DFT results

Compound; Case; Method; Remark; Result
rutile TiO2; Ru replacing Ti (Ru_Ti); r2SCAN with HSE06 band edges; -; "zero-phonon line (ZPL) for hole capture at q = 0 1.74 eV; lattice reorganization energy λ (h⁺ capture, initial q = 0) 0.82 eV; mean energy of the phonons coupled to hole capture by a centre of charge 0 73 meV; lower bound on the electron–phonon coupling strength (Huang–Rhys S) for hole capture at defect charge 0 11.2; crossing-point barrier for nonradiative multiphonon hole capture by the center in charge state 0 0.26 eV; emission linewidth at 300 K for hole capture by the 0 charge state 0.61 eV"
gas-phase dissociative electron attachment e⁻ + Te2 → Te⁻ + Te; parent molecule: ditellurium; B2GP-PLYP-D3(BJ)//ωB97X-D3(BJ); not checked against measurements; thermodynamic energy threshold E_thr at 0 K 0.60 eV
OH-terminated amorphous InGaZnO4 (6.9 OH nm⁻²); "C atom (bonded to 3 H and C; one of 3 alike) of intact adsorbed GaEt3, θ = 0.86 nm⁻²"; PBEsol ΔSCF on r2SCAN+rVV10 geometries; "not checked against measurements; one small patch, and a learned potential made the glass; the surface is metastable, as it has a lower form"; ΔBE(C 1s) vs. C bonded to 3 H and C in GaEt3(g) -1.19 eV
Al(CH3)* on Rh(211); A = 1.07 nm²; rev-vdW-DF2; not checked against measurements; "average formation energy per adsorbate with respect to solid Al, CH4 gas and H2 gas, 0.9 adsorbates/nm² -2.00 eV; average formation energy per adsorbate with respect to solid Al, CH4 gas and H2 gas, 3.7 adsorbates/nm² -1.97 eV; average formation energy per adsorbate with respect to solid Al, CH4 gas and H2 gas, 5.6 adsorbates/nm² -1.74 eV; average formation energy per adsorbate with respect to solid Al, CH4 gas and H2 gas, 7.5 adsorbates/nm² -1.60 eV; average formation energy per adsorbate with respect to solid Al, CH4 gas and H2 gas, 8.4 adsorbates/nm² -1.55 eV; average formation energy per adsorbate with respect to solid Al, CH4 gas and H2 gas, 9.4 adsorbates/nm² -1.45 eV"
polar orthorhombic (Pca21) ZrO2; stress-free, uniform polarization reversal with the polar and spacer layers swapping roles; LDA; not checked against measurements; Psp (half the switching charge along c) 56.4 μC/cm2
single gas-phase pair of neutral Nb and Tc atoms; head-on approach along the lowest potential curve found, at the stated c.m. energy; scalar-relativistic MP2; not checked against measurements; "distance of closest approach r0 at E = 300 eV 0.900 Å; distance of closest approach r0 at E = 1000 eV 0.670 Å; distance of closest approach r0 at E = 3000 eV 0.4754 Å"
SiCl3CH2CHCH2 adsorbed on Ni/Si-terminated NiSi(111); -; optB88-vdW//rev-vdW-DF2; the same calculation in rev-vdW-DF2 missed its lab check on binding energies; "adsorption free energy in the harmonic approximation at 200 °C and 10 Pa -0.35 eV; adsorption free energy in the harmonic approximation at 300 °C and 10 Pa -0.04 eV; adsorption free energy in the harmonic approximation at 400 °C and 10 Pa 0.27 eV"
initially bare CoSi2(111), ending in a Si-Co-Si trilayer, after adsorbing 24.6 H per nm²; removal of one surface atom as SiH4(g), cell area 1.10 nm²; RPBE//r2SCAN+rVV10; "not checked against measurements; a rebuilt layer, which a real surface needn't reach; an upper bound"; ΔE_removal at the most favorable site found, with any ligands drawn from the surface -1.02 eV
reaction Te(CF3)2(g) + e⁻ → Te(CF3)⁻(g) + CF3⁺(g) + e⁻; -; ωB97M-V//ωB97X-D3(BJ); not checked against measurements; thermodynamic energy threshold E_thr at 0 K 8.50 eV
surface dissociation step SiClI2* + * → SiI2* + Cl* on Co/Si-terminated CoSi(100); -; r2SCAN+rVV10//rev-vdW-DF2; "not checked against measurements; the slab's lower magnetic state isn't used"; ΔE of reaction with adsorbates at infinite separation -0.29 eV
amorphous gallium zinc oxide with an atomic Ga:Zn ratio of 5:1; "Ga atom (neighbours O at 1.82, 1.84, 1.86 and 1.89 Å; nearest metal Ga at 2.84 Å; 2.54 Å from the defect) at interstitial H (charge 0; as H on metal; nearest metals Ga at 2.0 Å, Ga at 2.1 Å, Ga at 2.3 Å, Ga at 2.5 Å and Ga at 3.0 Å)"; HSE06 on r2SCAN geometries; "a learned potential made the glass; this method's Ga and In couplings were 30 to 70% too small in two measured radicals; the isotropic part lacks core polarization; this form is never the stable one in HSE06"; "⁶⁹Ga isotropic hyperfine coupling constant -35.5 MHz; ⁶⁹Ga hyperfine tensor principal component with the smallest absolute value -34.6 MHz; principal ⁶⁹Ga HFCC (middle in magnitude) -34.6 MHz; ⁶⁹Ga hyperfine principal value (largest in magnitude) -37.3 MHz"
clean α-Al2O3(0001) slab; "C atom (in CH3; bonded to 3 H, and to Al of the surface) of reacted SiMe3F (split into C2H6FSi (on Al and O) and CH3 (on Al)), θ = 0.73 nm⁻²"; PBEsol ΔSCF on r2SCAN+rVV10 geometries; "its lab check passed, but had no case like this; other products may be lower"; C 1s core ionization energy (relative to the vacuum level of the surface with no adsorbate, calibrated using one experimental peak) 288.34 eV
structural model 2 of SiO2 on (001)-oriented Si; "Si atom (bonded to 3 O at 1.62 Å and 1 Si at 2.44 Å; 1.1 Å from the defect's centre; 2.3 Å into the amorphous SiO2 from the interface) at an O vacancy (charge 0; 1.4 Å into the amorphous SiO2 from the interface) in a stack"; HSE06 ΔSCF; "atoms' shifts narrowly missed their lab check; one small model of the interface; the frozen core made Si's shifts 12% too large in test molecules"; Si 2p binding energy shift with respect to the same atom without the defect -0.88 eV
amorphous gallium zinc oxide with an atomic Ga:Zn ratio of 1:5; "O atom (bonded to 1 Ga and 2 Zn; 3.18 Å from the defect) at an O vacancy (charge 0; the missing O was bonded to 1 Ga and 3 Zn; nearest metals Zn at 1.3 Å, Zn at 1.6 Å, Zn at 1.8 Å, Ga at 2.3 Å and Zn at 3.3 Å)"; r²SCAN; "not checked against measurements; a learned potential made the glass; with the core hole its sign may differ"; "O 1s XPS binding energy shift (initial-state approximation) referenced to the mean of all O sites in the defect-free film -0.54 eV; O 1s binding energy shift in the initial-state approximation, relative to the same atom without the defect -0.05 eV"
bare tetragonal W2N(001), of the β-Mo2N type; RuO4 adsorbed, 1.46 nm² surface unit cell, gas-phase pressure of 10 Pa; transition-state theory on r2SCAN+rVV10; "not checked against measurements; the slab has a lower form"; log10(θ) at adsorption-desorption equilibrium for the intact molecule, 250 °C, reactions ignored 0.0
clean m-HfO2(-111); "surface Hf atom (bonded to 6 O, and to F of the adsorbate; 1.1 Å below the adsorbate-free surface's top heavy atom; one of 2 alike) beside intact adsorbed MoF6, θ = 0.76 nm⁻²"; PBEsol ΔSCF on r2SCAN+rVV10 geometries; "its lab check passed, but had no case like this; at best metastable, as a reacted form is lower; less sure for a transition metal in a compound"; Hf 4f7/2 CLS relative to the substrate component 0.23 eV